1. gaseous SnH2(NMe2), name: (dimethylamido)dihydridotin: binary-encounter-Bethe (BEB) theory on Hartree-Fock orbitals with an ωB97M-V threshold (remark: this method missed its lab check; its ionization threshold is unsure) maximum of the total ionization cross section σ_ion(E) for electron collisions 12.7 Å²
2. gaseous IrI, name: iridium monoiodide: binary-encounter-Bethe (BEB) theory on G0W0 levels//ωB97X-D3(BJ) (remark: not checked against measurements) maximum of the total ionization cross section σ_ion(E) for electron collisions 13.3 Å², electron ionization (EI) cross-section peak energy 58 eV
3. gaseous Hf(CF3)(NMe2)3, name: tris(dimethylamido)(trifluoromethyl)hafnium: binary-encounter-Bethe (BEB) theory on Hartree-Fock orbitals with an ωB97M-V threshold (remark: not checked against measurements) maximum of the total ionization cross section σ_ion(E) for electron collisions 30.5 Å², electron ionization (EI) cross-section peak energy 84 eV
4. gaseous SiMe(NMe2)2, name: bis(dimethylamido)(methyl)silicon: binary-encounter-Bethe (BEB) theory on G0W0 levels//ωB97X-D3(BJ) (remark: this method missed its lab check) maximum of the total ionization cross section σ_ion(E) for electron collisions 24.4 Å²
5. gaseous BF2(OH), name: difluoro(hydroxy)borane: binary-encounter-Bethe (BEB) theory on G0W0 levels//ωB97X-D3(BJ) (remark: this method missed its lab check) maximum of the total ionization cross section σ_ion(E) for electron collisions 5.54 Å²
6. gaseous RuFCl3, name: trichlorofluororuthenium: binary-encounter-Bethe (BEB) theory on G0W0 levels//ωB97X-D3(BJ) (remark: not checked against measurements; a ground state's spin is unsure) maximum of the total ionization cross section σ_ion(E) for electron collisions 16.0 Å², electron ionization (EI) cross-section peak energy 78 eV
7. gaseous GeFBr3, name: tribromofluorogermane: binary-encounter-Bethe (BEB) theory on Hartree-Fock orbitals with an ωB97M-V threshold (remark: this method missed its lab check) maximum of the total ionization cross section σ_ion(E) for electron collisions 14.1 Å²
8. gaseous TeH(SMe), name: hydrido(methanethiolato)tellurium: binary-encounter-Bethe (BEB) theory on G0W0 levels//ωB97X-D3(BJ) (remark: this method missed its lab check) maximum of the total ionization cross section σ_ion(E) for electron collisions 13.4 Å²